crystal & symmetry & system & functional & remark & result \\
\hline
A15 V3Ni & - & - & PBEsol+DMFT & - & largest lasting moment of a d shell in the paramagnet 0.314 μB; largest instantaneous moment of a d shell 1.906 μB; mass enhancement of the quasiparticles 1.370 \\
Sr2FeRuO6 & Fm-3m & - & PBEsol & doubtful & volume 11.6 Å³ per atom \\
LaYMnRh2 & Pmmn & superlattice with a 2 + 2 repeat & r2SCAN & - & energy of formation -0.67 eV per atom \\
NaBC & P63/mmc & - & SevenNet-l3i5 (machine-learned potential) & - & energy of formation -0.06 eV per atom \\